| compound | space group | case | functional | electron affinity [eV] | experiment |
|---|---|---|---|---|---|
| Ga3PAs2 | Imm2 | (010) surface, 17.8 Å film | HSE06@PBE | 3.81 | - |
| (001) cotunnite HfO₂ surface | - | thickness t = 13.0 Å | PBE | 4.14 | HfO2 (phase not stated): electron affinity 2.5 eV |
| GaAl2N3 | Imm2 | (010) surface, 4.7 Å film | PBE+D3(BJ) | 3.81 | - |
| fluorite CdF2 | Fm-3m | (111) surface, 19.0 Å film | PBE | 5.30 | CdF2 (fluorite, Fm-3m): electron affinity 4 eV (single crystal, photoemission yield) |
| Hf2TiS3Se3 | Cm | sheet, 1 layer | vdW-DF | 5.52 | - |
| (010) SnBa₂ surface | Pnma | thickness t = 11.1 Å | PBEsol | 2.26 | - |
| (11-20) ZnCd₂S₃ surface | P3m1 | thickness t = 4.1 Å | PBE | 3.81 | - |
| (11-20) HfAl₂PbO₆ surface | P-3m1 | thickness t = 3.5 Å | LDA | 2.89 | - |